Calculated properties

| Crystal | Space group | System | Functional | Remark | Compression modulus [GPa] |
|---|---|---|---|---|---|
| indium gallium arsenide (In2Ga3As5) | Imm2 | - | GFN1-xTB (tight binding) | - | 60 |
| Y4Ir7Pb6 intermetallic | Im-3m | cell parameters taken from Y4Ir7Ge6 | PET-OMAD-S (machine-learned potential) | - | 320 |
| Nb2TaAu2 | I4/mmm | - | HSE | - | 197 |
| scandium cobalt antimonide (Sc5Co4Sb) | P4/mmm | - | SevenNet-l3i5 (machine-learned potential) | - | 104 |
| MgAg2TiSe4 | I-4 | - | BEEF-vdW | - | 42 |
| calcium strontium orthosilicate | Cmcm | - | MACE-MPA-0 (machine-learned potential) | - | 132 |
| C7H6FN3O4S2 | P1 | - | rVV10 | - | 15 |
| potassium gallium bismuth hydride (KGaBiH) | P3m1 | - | PET-OMat-S (machine-learned potential) | - | 20 |
| Al5MoRh4 intermetallic | P4/mmm | - | GGA-PBEsol | - | 204 |
| Li2MgS2Se2Si | Pm | Pm ordering, 58% unlike pairs | PET-MAD-S 1.6 (machine-learned potential) | - | 42 |
| beta1-F6K2Th | - | - | r²SCAN | - | 50 |
| Mg2SnSiN4 | I-42m | - | MACE-MPA-0+D3(BJ) (machine-learned potential) | - | 146 |
| GeLa2Mg6Si | Amm2 | - | PET-OMat-S (machine-learned potential) | - | 47 |
| CN4Ta3Zr2 | P3m1 | - | PET-OMat-S (machine-learned potential) | - | 263 |
| Mg4Au3Sn intermetallic | R-3m | - | SevenNet-l3i5 (machine-learned potential) | - | 68 |
| YScCu2O4 | P-3m1 | - | GGA-PBEsol | - | 136 |
| Pd5Ag4 intermetallic | I4/mmm | - | PET-OMat-S (machine-learned potential) | - | 128 |
| S2Se2SnV | P-3m1 | - | DFT-LDA | - | 39 |
| Zr2MoSi2 | C2/m | - | MACE-MPA-0 (machine-learned potential) | - | 168 |
| magnesium cadmium tin selenide (MgCd2Sn2Se5) | R-3m | - | r²SCAN | - | 62 |
| CaCo2Ga2 intermetallic | I4/mmm | - | HSE | - | 82 |
| Ti4FeCu3 | P4/mmm | - | r²SCAN | doubtful | 138 |
| TaRuCu2 intermetallic | Pmmn | - | SevenNet-l3i5 (machine-learned potential) | - | 194 |
| Cd2Hg2SeTe3 | P3m1 | - | r²SCAN | - | 42 |
| PS2 | P-3m1 | - | rev-vdW-DF2 | - | 46 |
| NbAg2 intermetallic | Immm | - | MACE-MPA-0 (machine-learned potential) | - | 129 |
| At2FLa | R3m | - | HSE06+D3 | - | 18 |
| strontium palladium arsenide (SrPdAs) | P-6m2 | - | r²SCAN | - | 71 |
| cesium zinc aluminum phosphide (CsZnAlP2) | C2/m | - | PET-MAD-S 1.6 (machine-learned potential) | doubtful: the cell is unstable against strain in DFT | 34 |
| CuNi7Sn8 intermetallic | P-3m1 | - | SevenNet-0 (machine-learned potential) | - | 103 |
| AlC2GeTi4 | P-6m2 | - | PET-OMat-S (machine-learned potential) | - | 143 |
| yttrium lead silicide (Y2PbSi) | Amm2 | cell parameters taken from Y2SiGe | GGA-PBEsol | - | 132 |